Simulation summary

K$_3$Tl$_3$CdI$_8$ [R$\bar{3}$m, #166] was studied in r2SCAN+rVV10, where its average net Bader charge per K atom equals 0.83 e, its average net Bader charge per Tl atom equals 0.60 e, its average net Bader charge per Cd atom equals 0.93 e and its average net Bader charge per I atom equals -0.65 e.
Within r²SCAN, Sr2ScIrO6 [C2/m] is found to have an average net Bader charge per Sr atom of 1.63 e, an average net Bader charge per Sc atom of 2.07 e, an average net Bader charge per Ir atom of 2.06 e and an average net Bader charge per O atom of -1.23 e.
Zn$_7$Ga$_3$ [C2/m, #12] was studied in r²SCAN, where its average net Bader charge per Zn atom equals 0.03 e and its average net Bader charge per Ga atom equals -0.07 e.
SrMg$_{16}$Al$_{12}$ [R3m, #160] was studied in r²SCAN, where its average net Bader charge per Sr atom equals 1.08 e, its average net Bader charge per Mg atom equals 1.33 e and its average net Bader charge per Al atom equals -1.87 e.